Computed values

PBEsol predicts that Sc2ZrS (C2/m) has a volume per atom of 21 Å³/atom.

HSE06 gives a (11-20)-oriented surface of SnAuLa (#186) (4.8 Å thick film) a calculated lowest direct bandgap of 0.311 eV.